| Crystal | Space group | Theory | Remark | Bulk modulus B [GPa] |
|---|---|---|---|---|
| Cs3SF | Pm-3m | WC | - | 20 |
| VTi3Li2O8 | P4_332 | PET-OMat-S (machine-learned potential) | not the ground state | 118 |
| GaIn4AsSb4 | Imm2 | PET-OMat-S (machine-learned potential) | - | 39 |
| AlAuTe2 | I-42d | DFT-PBEsol | - | 57 |
| In3Ni2Ti3 | P-62m | SevenNet-0 (machine-learned potential) | - | 110 |
| FeTi4 | I4/m | EAM (force field) | - | 118 |
| HgCu2GeSe3Te | Cm | PET-MAD-S 1.6 (machine-learned potential) | - | 56 |
| Au2Ni | C2/m | EAM (force field) | - | 153 |